DFT results

Q: What does DFT-PBE give for Li8Pd9Pb3 (R-3m)?
A: The density is 7.56 g/cm³, the energy above competing phases is 72 meV/atom, the cohesive energy is 3.11 eV/atom and the states at Fermi level is 0.34 per eV per atom.

Q: What does DFT-r2SCAN give for trigonal Ni3Ga3SnGe2 (P3m1)?
A: The density is 7.66 g/cm³, the energy above competing phases is 51 meV/atom, the cohesive energy is 3.97 eV/atom and the states at Fermi level is 0.33 per eV per atom.

Q: What does DFT-r2SCAN give for orthorhombic ThRu2P2 (Pnma)?
A: The density is 10.03 g/cm³, the energy above competing phases is -32 meV/atom and the cohesive energy is 6.20 eV/atom.

Q: What does DFT-r2SCAN give for tetragonal Sc2NiRh5B2 (P4/mbm)?
A: The density is 8.81 g/cm³, the energy above competing phases is 17 meV/atom, the cohesive energy is 5.98 eV/atom and the states at Fermi level is 0.47 per eV per atom.

Q: What does r2SCAN+U give for tetragonal LiFeF4 (P-421m)?
A: The density is 3.48 g/cm³ and the energy above competing phases is 3 meV/atom.

Q: What does r2SCAN+rVV10 give for Sn2P2S6 (C2/m)?
A: The density is 3.26 g/cm³, the energy above competing phases is 44 meV/atom and the cohesive energy is 3.63 eV/atom.
When Sn2P2S6 (monoclinic, second modification) is measured, the density is 3.57 g/cm³ (X-ray density).

Q: What does r2SCAN+U give for monoclinic Ca2FeO3Cl2 (C2/m)?
A: The density is 2.93 g/cm³ and the energy above competing phases is 137 meV/atom.

Q: What does DFT-r2SCAN give for monoclinic Ti5Mo5Ge2B4 (Cm)?
A: The density is 7.23 g/cm³, the energy above competing phases is -2 meV/atom, the cohesive energy is 5.92 eV/atom and the states at Fermi level is 0.40 per eV per atom.

Task: estimate the DFT-r2SCAN result for trigonal ZnMn2O3 (P-3m1).
Answer: density 5.93 g/cm³, energy above competing phases 63 meV/atom and cohesive energy 4.49 eV/atom

Q: What does r2SCAN+rVV10 give for rhombohedral Tl3BiS3 (R3m)?
A: The density is 7.81 g/cm³, the energy above competing phases is 54 meV/atom and the cohesive energy is 3.11 eV/atom.

Q: What does DFT-r2SCAN give for tetragonal Ba7Mn16P16 (P4/mmm)?
A: The density is 4.71 g/cm³, the energy above competing phases is 14 meV/atom and the cohesive energy is 4.07 eV/atom.

Q: What does DFT-PBE give for cubic Cs2TlFeF6 (Fm-3m)?
A: The density is 5.13 g/cm³, the energy above competing phases is -10 meV/atom and the cohesive energy is 3.94 eV/atom.

Q: What does DFT-PBE give for cubic Zr2Ir6B (Fm-3m)?
A: The density is 16.73 g/cm³, the energy above competing phases is -125 meV/atom, the cohesive energy is 7.78 eV/atom and the states at Fermi level is 0.40 per eV per atom.

Q: What does r2SCAN+rVV10 give for rhombohedral LiBi2O3(IO3) (R3)?
A: The density is 6.69 g/cm³, the energy above competing phases is 140 meV/atom and the cohesive energy is 3.61 eV/atom.

Task: estimate the DFT-r2SCAN result for tetragonal CaBe(CO3)2 (I-42d).
Answer: density 2.58 g/cm³ and cohesive energy 5.94 eV/atom

Task: estimate the DFT-r2SCAN result for Gd2OSe2 (Pnma).
Answer: density 7.14 g/cm³, energy above competing phases 0 meV/atom and cohesive energy 5.93 eV/atom

Q: What does DFT-r2SCAN give for monoclinic Pd(BF4)F (P21)?
A: The density is 3.35 g/cm³, the energy above competing phases is 22 meV/atom and the cohesive energy is 4.40 eV/atom.

Q: What does DFT-r2SCAN give for monoclinic PbCdS2 (Cm)?
A: The density is 6.21 g/cm³.

Task: estimate the DFT-r2SCAN result for orthorhombic RbSiON (Iba2).
Answer: density 4.00 g/cm³ and cohesive energy 5.07 eV/atom

Task: estimate the DFT-r2SCAN result for tetragonal Ac4O5Te (I-4).
Answer: density 8.34 g/cm³, energy above competing phases 85 meV/atom and cohesive energy 6.41 eV/atom

Task: estimate the r2SCAN+rVV10 result for Mo2Sb3Se4 (P3) (no spin).
Answer: density 6.02 g/cm³ and cohesive energy 3.90 eV/atom

Q: What does DFT-r2SCAN give for hexagonal TcBe2 (P63/mmc)?
A: The density is 6.65 g/cm³, the energy above competing phases is -94 meV/atom, the cohesive energy is 5.04 eV/atom and the states at Fermi level is 0.39 per eV per atom.

Q: What does DFT-r2SCAN give for tetragonal RbScTiO4 (I-4)?
A: The density is 2.79 g/cm³, the energy above competing phases is 127 meV/atom and the cohesive energy is 6.09 eV/atom.

Q: What does DFT-r2SCAN give for KCN (Imm2)?
A: The density is 1.59 g/cm³, the energy above competing phases is 123 meV/atom and the cohesive energy is 4.79 eV/atom.
In the lab, KCN (Fm-3m) shows a density of 1520 kg/m³, or 1.52 g/cm³ (289 K).